Calculated properties

ordinary-density a-SiO2 constructed with a bond-switching algorithm, one H2O molecule, at the bottleneck of one simulation cell, within a ring of 8 Si and 8 O, centered 1.98 Å from the nearest atom of the unperturbed glass, shortest contact H···O 1.60 Å; r2SCAN on r2SCAN+rVV10 geometries (remark: not checked against measurements; the glass is a bond-switching model); activation energy of permeability (peak of the lowest-barrier path across the glass, gas-phase reference) 0.65 eV; ETS − E_min for diffusion (TS: highest point of the easiest path through the glass, min: lowest-energy site) 1.07 eV